Calculated properties

At the hybrid DFT (HSE06) level, trigonal Zn4S3Se(11-20) surface (P3m1) (5.7 Å slab) shows an ionization potential of 6.8 eV.

At the DFT (r2SCAN) level, Al-site Si (SiAl) (site 2 of 2) in trigonal In2AlN3 (P3m1) (substitution level 1/6) shows a lattice constant a of 3.390 Å, a lattice constant c of 16.73 Å, a mean distance from the doped site to its 4 nearest neighbours of 1.843 Å and a change in volume per atom of 0.209 %.